At the HSE06 level, NaLiNb2S4 in P-3m1 shows a calculated band gap of 1.11 eV.
According to optB88-vdW, PtGe2SSe2 in P3m1, #156 has a calculated band gap of 0.00 eV.